Q: What does r2SCAN+SOC give for BiPd2 in P-62m, hexagonal?
A: The density of states within about 0.2 eV of the Fermi energy is 0.543 states/eV per atom.

Task: estimate the PBEsol result for the (101) surface of Hf8Al in I4/mmm (7.8 Å film).
Answer: density of states within about 0.2 eV of the Fermi energy 1.168 states/eV per atom

Task: estimate the r²SCAN result for a (101)-oriented surface of IrPt4Sc5 in P4/mmm, tetragonal (12.8 Å thin film) (remark: doubtful).
Answer: density of states within about 0.2 eV of the Fermi energy 0.483 states/eV per atom

Q: What does HSE06 give for a (10-10)-oriented surface of InLa3Ru in P63/mmc, hexagonal (13.0 Å thin film)?
A: The density of states within about 0.2 eV of the Fermi energy is 0.532 states/eV per atom.

Q: What does PBEsol give for the (10-10) surface of Pt3Pd in P63/mmc (9.4 Å film) (remark: doubtful)?
A: The density of states within about 0.2 eV of the Fermi energy is 1.153 states/eV per atom.

Q: What does r²SCAN give for a (101)-oriented surface of HfMo4Ta5 in P4/mmm, tetragonal (6.3 Å thin film)?
A: The density of states within about 0.2 eV of the Fermi energy is 1.092 states/eV per atom.

Task: estimate the r2SCAN+SOC result for Rh3W in I4/mmm, tetragonal.
Answer: density of states within about 0.2 eV of the Fermi energy 0.677 states/eV per atom

Q: What does EV93 give for VRh4Pt4 in I4/mmm?
A: The density of states within about 0.2 eV of the Fermi energy is 0.874 states/eV per atom.

Q: What does MVS give for YScSb2 in P-3m1?
A: The density of states within about 0.2 eV of the Fermi energy is 0.134 states/eV per atom.

Task: estimate the HISS result for Au4GaSb2Sn in I4/mmm, tetragonal (remark: doubtful).
Answer: density of states within about 0.2 eV of the Fermi energy 0.409 states/eV per atom

Q: What does PBEsol give for the (101) surface of HfAgGe2 in P4/nmm (3.6 Å film)?
A: The density of states within about 0.2 eV of the Fermi energy is 0.675 states/eV per atom.

Task: estimate the HSE06 result for a (101)-oriented surface of AgPdZr4 in P4/mmm, tetragonal (12.6 Å thin film).
Answer: density of states within about 0.2 eV of the Fermi energy 0.628 states/eV per atom